DFT results

Calculations on a Zn atom (bonded to 4 O; 3.38 Å from the defect) at an O vacancy holding one H (charge +1; as H on metal; the missing O was bonded to 3 In; nearest metals In at 1.9 Å, In at 2.1 Å, In at 2.1 Å, Zn at 3.2 Å and Zn at 3.4 Å) in amorphous InGaZnO4 of low density (4.75 g/cm³) with HSE06 on r2SCAN geometries (remark: such values missed their lab check; a learned potential made the glass) yield a quadrupole coupling C_Q of ⁶⁷Zn of 37.1 MHz.